Calculated properties

S vacancy in AlPS4 (P-42c) was studied in HSE06, where its transition level above valence band (+1/0) equals 0.75 eV, its transition level below conduction band (+1/0) equals 2.97 eV, its transition level above valence band (0/-2) equals 2.68 eV and its transition level below conduction band (0/-2) equals 1.04 eV.
A substitutionally disordered alloy of CuAl0.625Ga0.375Se2 (No. 122) was studied in HSE06, where its calculated band gap with spin-orbit coupling equals 1.84 eV and its calculated gap bowing equals 0.30 eV.
Within r2SCAN, H diffusing interstitially in ordered zinc-blende GeSi (q = -1) is found to have a migration barrier (in all three dimensions) of 0.88 eV.
the HgMg3Se4(1 1 0) surface (No. 215) (Mg2Se2-terminated, with MgHgSe2 beneath, from the bulk band edges) was studied in HSE06, where its ionization potential equals 6.51 eV.